Calculated properties

With HSE06+rVV10 on r2SCAN+rVV10 geometries, we obtain for one Sn atom on a free-standing 1H-WS2 monolayer with a top-bottom S vacancy pair at the closest possible separation (remark: not checked against measurements) an out-of-plane migration barrier through the layer from the landing site of 4.10 eV. With RPBE on r2SCAN+rVV10 geometries, we obtain for one Na atom on free-standing monolayer 1H-MoS2 with a 21.8° tilt boundary of pentagons and heptagons, with S-S bonds (remark: not checked against measurements) an out-of-plane migration barrier through the layer from the landing site of 3.39 eV. With rev-vdW-DF2 on r2SCAN+rVV10 geometries, we obtain for Ti adatom on free-standing monovacancy graphene (one C atom missing) (remark: not checked against measurements; leaving the opening costs more) an out-of-plane migration barrier through the layer from the landing site of 3.76 eV. With rev-vdW-DF2 on r2SCAN+rVV10 geometries, we obtain for one Nb atom on an ideal, vacancy-free InSe ML membrane (freestanding) (remark: not checked against measurements; a trap on the path costs more to leave; the highest hop lies on one face, not in the crossing) an out-of-plane migration barrier through the layer from the landing site of 0.07 eV. Calculations on one Re atom on free-standing monolayer 1H-MoSe2 with one Mo vacancy with r2SCAN+rVV10 (remark: not checked against measurements; the atom falls into the opening, which then holds it; leaving the opening costs more) yield an out-of-plane migration barrier through the layer from the landing site of 0.00 eV. Calculations on single Cs atom on suspended monolayer h-BN with a six-atom nanopore (one ring missing), 6 rim atoms each saturated by one H with HSE06+rVV10 on r2SCAN+rVV10 geometries (remark: not checked against measurements) yield an out-of-plane migration barrier through the layer from the landing site of 2.81 eV. Calculations on single Mo atom on freestanding h-BN monolayer with a 21.8° tilt grain boundary of pentagon-heptagon (5-7) pairs containing B-B bonds with r2SCAN+rVV10 (remark: not checked against measurements; assumes that the spin changes freely) yield an Ea for penetration of the sheet from above, from the landing site of 3.15 eV and a permeation barrier through the sheet from the lower side, relative to the adsorption site where the atom lands of 2.98 eV. Calculations on one Ir atom on free-standing pristine monolayer 1H-WSe2, at 6% biaxial tension with HSE06+rVV10 on r2SCAN+rVV10 geometries (remark: not checked against measurements; a trap on the path costs more to leave) yield an out-of-plane migration barrier through the layer from the landing site of 0.52 eV.